Simulation summary

| formula | symmetry | case | method | result |
|---|---|---|---|---|
| monoclinic Ba6PtS5 | C2/m | (010) surface plane, thickness t = 20.1 Å | HSE12s+SOC | valence band maximum below the vacuum level 4.5 eV |
| hexagonal zirconium diselenide | P-6m2 | two-dimensional structure, 2 layers thick | HSE06+D3 | cleaving energy 0.2 J m⁻² |